Compound  Space group  Method  Remark  Result
cubic AuMg23Y6  Fm-3m  DFT (r2SCAN)  -  distance between the nearest yttrium and gold atoms 2.88 Å; first-neighbor distance r(Mg–Mg) 2.93 Å
trigonal Pt2Pd7  P-31m  hybrid DFT (HSE06)  -  calculated energy gap 0.0 eV
orthorhombic UCoKTe3  Cmcm  r²SCAN+rVV10  -  magnitude of the Co spin magnetic moment with spin-orbit coupling 2.02 μ_B; magnitude of the U spin magnetic moment with spin-orbit coupling 2.13 μ_B
trigonal BaSnP2O8  P-3  DFT (r2SCAN)  -  conduction-band effective mass 0.67 m₀
orthorhombic In2Ba  Imma  DFT (r2SCAN)  -  interband ε2 at 3 eV 14; interband ε2 at 5 eV 3.8
monoclinic Ga2Mg3Ca2  C2/m  DFT (r2SCAN)  -  intensity reflection coefficient at 450 nm 61 %; intensity reflection coefficient at 550 nm 69 %; intensity reflection coefficient at 633 nm 70 %; intensity reflection coefficient at 650 nm 70 %
TlInGa2F8  P-3m1  r²SCAN+SOC  -  r2SCAN+SOC band gap 3.56 eV
hexagonal Pt3Pd2Y  P6/mmm  DFT (r2SCAN)  metallic, and in good metals electrons carry most of the heat  Pugh ratio (K/G) 2.58; longitudinal speed of sound 4.53 km s⁻¹; sound velocity vT (shear mode) 2.29 km s⁻¹; Debye-averaged speed of sound 2.57 km s⁻¹; θD 292 K; minimum lattice thermal conductivity 0.74 W/mK
cubic holmium dodecaboride  Fm-3m  DFT (r2SCAN)  -  interband ε2 at 0.5 eV 6.4; interband ε2 at 0.75 eV 6.2; interband ε2 at 1 eV 6.0; interband ε2 at 1.25 eV 2.4; interband ε2 at 1.5 eV 1.3; interband ε2 at 2 eV 5.4
Au8Al  I4/mmm  DFT (r2SCAN)  -  average interband contribution to Im(ε) in the 800–2500 nm range 28
Rb2S5  P212121  r²SCAN+rVV10  -  first-neighbor distance r(S–S) 2.05 Å; distance between the nearest rubidium and sulfur atoms 3.27 Å
BaCu2Al5  Immm  DFT (r2SCAN)  -  elastic constant C11 158 GPa; elastic constant C12 47.7 GPa; elastic constant C13 31.6 GPa; elastic constant C22 163 GPa; elastic constant C23 32.9 GPa; elastic constant C33 138 GPa
Fe3NiIr2  Cmmm  DFT (r2SCAN)  -  mean atomic volume 13 Å³/atom
hexagonal Cd3YP3  P63/mmc  r²SCAN shifted to the HSE06 gap  -  refractive index extrapolated to infinite wavelength 3.27; electronic dielectric constant 10.7; refractive index at 589 nm 4.10; long-wavelength refractive-index anisotropy 0.065; birefringence at 589 nm 0.051; optical absorption edge at 1 μm⁻¹ (direct transitions only) 1.80 eV
tetragonal In4Mg15Ca  P4/mmm  DFT (r2SCAN)  -  intensity reflection coefficient at 450 nm 84 %; intensity reflection coefficient at 550 nm 83 %; intensity reflection coefficient at 633 nm 84 %; intensity reflection coefficient at 650 nm 84 %
cubic Fe2K9S7  P213  r²SCAN+rVV10 shifted to the HSE06 gap  -  refractive index extrapolated to infinite wavelength 1.87; electronic dielectric constant 3.50; refractive index at 589 nm 1.94; Abbe number (νd) 15; optical absorption edge at 1 μm⁻¹ (direct transitions only) 3.07 eV; calculated optical absorption onset relative to Eg 0.15 eV
monoclinic PdB2F8  C2/m  r²SCAN+rVV10  -  bulk elastic modulus 24 GPa
BaCoIrGe2  I-4m2  DFT (r2SCAN)  -  g(EF) 0.26 per eV per atom
ZrGa2  Cmmm  DFT (r2SCAN)  -  intensity reflection coefficient at 450 nm 54 %; intensity reflection coefficient at 550 nm 53 %; intensity reflection coefficient at 633 nm 55 %; intensity reflection coefficient at 650 nm 55 %
triclinic MnTlGe2Br8  P-1  r²SCAN+U+rVV10  -  band center ε_4s − E_VBM of occupied Ge states -6.05 eV; 4p-projected electron count per Ge site in the occupied bands 1.7; 4p-projected electron count per Br site in the occupied bands 5.3; band center ε_4p − E_VBM of occupied Br states -2.18 eV
tetragonal BiZrCa  I4/mmm  r²SCAN+rVV10  -  intensity reflection coefficient at 450 nm 37 %; intensity reflection coefficient at 550 nm 34 %; intensity reflection coefficient at 633 nm 34 %; intensity reflection coefficient at 650 nm 36 %
C14 Laves phase Re2Lu  -  DFT (r2SCAN)  -  Lu 5d PDOS at EF (states/eV/Lu atom) 0.36; Lu 4f PDOS at EF (states/eV/Lu atom) 0.010; Re 5d PDOS at EF (states/eV/Re atom) 0.72
rhombohedral TcZn3Tl2F12  R-3m  hybrid DFT (HSE06)  -  calculated energy gap 4.4 eV
Na2MgSi5O12  P2/c  hybrid DFT (HSE06)  -  calculated SOC-corrected band gap 7.01 eV